DFT results

crystal, symmetry, case, functional, result, measured
Ti3V3MoFe, "R3, no. 146", 1/1 superlattice, r2SCAN meta-GGA, mass density 6.465 g/cm3; avg. NN distance r_NN 2.413 Å; cell length a 7.100 Å; c-axis lattice parameter 7.910 Å; average nearest-neighbor distance around V (CN = 14) 2.827 Å; average nearest-neighbor distance around Ti (CN = 14) 2.842 Å, -
β-V2N, P-31m, -, PBEsol+DMFT, theoretical bandgap energy 0.00 eV, -
Al2SbAs, "Cmmm, no. 65", 3/3 superlattice, DFT (PBEsol), enthalpy of formation -0.19 eV/atom, -
Mg2C3, C2/m, -, DFT-LDA, enthalpy of formation 0.27 eV/atom, Mg2C3 (Pnnm): formation enthalpy = 79.5 kJ/mol (298 K)
Ni4Si, Cmmm, -, DFT-LDA, power reflection coefficient at 589 nm 57.93 %; 589 nm refractive index 2.470; extinction coefficient at 589 nm 3.383; 193 nm refractive index 1.251; extinction coefficient at 193 nm 1.901, -
Ag2SnAsSe4, "P1, no. 1", -, r2SCAN meta-GGA, density of electronic states g(E) within roughly 0.4 eV on either side of the Fermi level 0.376 states/eV per atom, -
CuNiAlB2, "Cmmm, no. 65", 2/2 superlattice, DFT (PBEsol), enthalpy of formation -0.01 eV/atom, -
Ge2BiAsSe2, "P2_1/m, no. 11", 2/2 superlattice, TM, theoretical bandgap energy 0.00 eV, -